{"formula": "ordered Sr0.5Ca0.5ZrO3", "sg": "P4/mmm, tetragonal", "xc": "MACE-MPA-0+D3(BJ) (machine-learned potential)", "lowest zone-center optical phonon frequency (negative if imaginary) [cm⁻¹]": -144.6}
{"formula": "Ba2TiSnO6", "sg": "Fm-3m, cubic", "xc": "GGA-PBEsol", "lowest zone-center optical phonon frequency (negative if imaginary) [cm⁻¹]": 120.1, "⟨ε∞⟩": 5.312, "zero-frequency electronic refractive index (directional average)": 2.305, "Δn (ne − no)": 0.000}
{"formula": "BaTiO3", "sg": "Amm2", "case": "+2% biaxial strain in the (100) plane, other dimensions held", "observed": "unstrained BaTiO3 (P4mm): electronic permittivity = 5.4; unstrained BaTiO3 (orthorhombic, Amm2): refractive index = 2.395 (at 589 nm, least principal value)", "xc": "GGA-PBEsol", "lowest zone-center optical phonon frequency (negative if imaginary) [cm⁻¹]": 40.85, "⟨ε∞⟩": 5.659, "zero-frequency electronic refractive index (directional average)": 2.379}
{"formula": "ordered Hg0.5Zn0.5S", "sg": "P3m1, trigonal", "case": "uniaxial strain ε = +1.6% along [0001]", "xc": "Stillinger-Weber (force field)", "lowest zone-center optical phonon frequency (negative if imaginary) [cm⁻¹]": 67.85}
{"formula": "TiS2", "sg": "P-3m1", "case": "-3% biaxial strain in the (0001) plane", "xc": "PBE+D3(BJ)", "lowest zone-center optical phonon frequency (negative if imaginary) [cm⁻¹]": 190.3}
{"formula": "HfZrN", "sg": "Cmmm", "case": "+2% uniaxial strain along [010]", "xc": "PET-OMat-S (machine-learned potential)", "lowest zone-center optical phonon frequency (negative if imaginary) [cm⁻¹]": 76.47}
{"formula": "ordered GaP0.5Sb0.5", "sg": "P-4m2, tetragonal", "case": "cell parameters taken from In2PSb", "xc": "PBEsol+D3(BJ)", "lowest zone-center optical phonon frequency (negative if imaginary) [cm⁻¹]": 78.13}
{"formula": "Mn3Co3Ni2N2", "sg": "P4mm, tetragonal", "xc": "PET-OMat-S (machine-learned potential)", "lowest zone-center optical phonon frequency (negative if imaginary) [cm⁻¹]": 98.28}
{"formula": "ordered In0.25Ga0.75N", "sg": "P-4m2, tetragonal", "case": "under biaxial strain of +2.4% in the (001) plane", "xc": "SevenNet-l3i5 (machine-learned potential)", "lowest zone-center optical phonon frequency (negative if imaginary) [cm⁻¹]": 111.7}
{"formula": "ordered Si0.5Ge0.5", "sg": "Ama2, orthorhombic", "case": "uniaxial strain ε = -1.6% along [100]", "xc": "LDA", "lowest zone-center optical phonon frequency (negative if imaginary) [cm⁻¹]": 70.83}
{"formula": "SrCd2P2", "sg": "P-3m1", "xc": "GGA-PBE", "lowest zone-center optical phonon frequency (negative if imaginary) [cm⁻¹]": 71.55}
{"formula": "HfVO4", "sg": "I41md, tetragonal", "xc": "PET-OMat-S (machine-learned potential)", "lowest zone-center optical phonon frequency (negative if imaginary) [cm⁻¹]": 92.64}